First-principles data

We ran SevenNet-l3i5 (machine-learned potential) on KHTa2O6 (space group R3) and found that its lowest optical phonon at the zone centre (negative if imaginary) is -1476 cm⁻¹.